Simulation summary

Q: What does r2SCAN+rVV10 give for Ba_Ge in orthorhombic germanium selenide?
A: The shortest Ba–Se bond length, q = 0 is 3.12 Å and the off-center displacement of Ba (charge state 0) is 0.60 Å.